With PBEsol, we obtain for trigonal Ca2CdTe3 [No. 164] a Debye temperature derived from elastic moduli of 216.9 K.
Calculations on CsRbK4Te2H2 [I4/mmm] with LDA yield a formation enthalpy of -0.75 eV/atom.
With PET-OMat-S (machine-learned potential), we obtain for tetragonal Ti2TaRh [No. 123] a minimum optical phonon frequency ω_min at the Γ point (imaginary modes negative) of 119.4 cm⁻¹.
With vdW-DF-cx, we obtain for triclinic HgGa2SeTe3 [No. 1] a harmonic mean of the directional hole effective masses of 0.164 m₀.